Br4CoCr (Cmmm), at 6 GPa / DFT-PBEsol / calculated energy gap 0.00 eV
CuIr (Cmmm) / PET-OMat-S (machine-learned potential) / lowest zone-centre optic mode frequency (negative when imaginary) -68.64 cm^-1